LAK on r²SCAN geometries gives an O vacancy (charge +1; the missing O was bonded to 3 In and 1 Zn; nearest metals In at 1.8 Å, Zn at 1.9 Å, In at 2.5 Å, In at 2.6 Å and Ga at 3.5 Å) in amorphous InGaZnO4 (remark: not checked against measurements; a learned potential made the glass; this form is never the stable one in HSE06) a second-moment width √M$_2$ of the full In, Ga and H ESR hyperfine envelope of 308.5 mT, a square root of the second central moment of the full EPR spectrum due to In, Ga and H hyperfine interactions without the nucleus contributing most of 5.5 mT and an effective fraction of the ~170-atom cell over which the spin is delocalised (participation ratio) of 0.042.